First-principles data

[transition-state theory on PBEsol] Mo monomer on Ru(0001) with a quarter of the first-layer atoms replaced by In (remark: not checked against measurements; the added element's arrangement is assumed): hopping rate per path in the easiest direction at 25 °C = 4.6e-24 s⁻¹, hopping rate per path in the easiest direction at 100 °C = 7.6e-17 s⁻¹, hopping rate per path in the easiest direction at 250 °C = 1.3e-08 s⁻¹, hopping rate per path in the easiest direction at 400 °C = 0.00046 s⁻¹
[transition-state theory on PBEsol with r2SCAN+rVV10's prefactor] lone copper adatom on Cu(110) (remark: the same calculation in r2SCAN+rVV10 missed its lab check on barriers): hopping rate per path in the easiest direction at 25 °C = 7.9e+06 s⁻¹, hopping rate per path in the easiest direction at 100 °C = 1e+08 s⁻¹, hopping rate per path in the easiest direction at 250 °C = 1.8e+09 s⁻¹, hopping rate per path in the easiest direction at 400 °C = 9e+09 s⁻¹
[transition-state theory on r2SCAN+rVV10] single adatom of Cu on the W(110) substrate capped with one pseudomorphic Mo layer (remark: not checked against measurements; the added element's arrangement is assumed): hopping rate per path in the easiest direction at 25 °C = 4.4e+07 s⁻¹, hopping rate per path in the easiest direction at 100 °C = 3.3e+08 s⁻¹, hopping rate per path in the easiest direction at 250 °C = 3.2e+09 s⁻¹, hopping rate per path in the easiest direction at 400 °C = 1.1e+10 s⁻¹
[transition-state theory on RPBE with r2SCAN+rVV10's prefactor] Ru monomer on Mo(110) with a quarter of the first-layer atoms replaced by Pb (remark: not checked against measurements; the adatom is metastable, as it's lower once it enters or rearranges the surface; the added element's arrangement is assumed): hopping rate per path in the easiest direction at 25 °C = 1.1e-08 s⁻¹, hopping rate per path in the easiest direction at 100 °C = 0.00012 s⁻¹, hopping rate per path in the easiest direction at 250 °C = 4.6 s⁻¹, hopping rate per path in the easiest direction at 400 °C = 1600 s⁻¹
[transition-state theory on RPBE with r2SCAN+rVV10's prefactor] individual W atom on an uncovered TiN(100) substrate (remark: the same calculation in r2SCAN+rVV10 missed its lab check on barriers; the program warned about an electronic state): hopping rate per path in the easiest direction at 25 °C = 140 s⁻¹, hopping rate per path in the easiest direction at 100 °C = 14000 s⁻¹, hopping rate per path in the easiest direction at 250 °C = 2.6e+06 s⁻¹, hopping rate per path in the easiest direction at 400 °C = 4.8e+07 s⁻¹
[transition-state theory on RPBE] Ru monomer on Co(0001) with a quarter of the first-layer atoms replaced by Cu (remark: not checked against measurements; the added element's arrangement is assumed): hopping rate per path in the easiest direction at 25 °C = 100 s⁻¹, hopping rate per path in the easiest direction at 100 °C = 12000 s⁻¹, hopping rate per path in the easiest direction at 250 °C = 2.6e+06 s⁻¹, hopping rate per path in the easiest direction at 400 °C = 5.3e+07 s⁻¹